How well do first-principles methods describe MgGa2O4 (Fd-3m)?

Lattice thermal conductivity at 300 K: experiment: 16.26 W/(m K) (thermal conductivity, spinel, single crystal, 298 K) | calculated: Boltzmann equation in PET-MAD, on a structure that the potential relaxed and DFT didn't, by the Boltzmann equation in a learned potential 20.77 W/(m K)